DFT-r2SCAN gives a (110)-oriented surface of β-thorium(IV) chloride (11.9 Å film) an electron affinity of 4.44 eV.
RPBE predicts that tetragonal Hf$_{2}$TaNbC$_{4}$ (space group #123) (remark: doubtful: it includes the strain energy of another functional's geometry) has a formation energy from the elements of -0.83 eV per atom.
RPBE predicts that a (0001)-oriented surface of trigonal LiAg$_{2}$ (space group #164) (13.7 Å film) has a work function of 3.81 eV.
DFT (LDA) predicts that a (100)-oriented surface of orthorhombic ordered PdGe$_{0.5}$Si$_{0.5}$ (space group #31) (3.5 Å film) has a work function of 5.03 eV.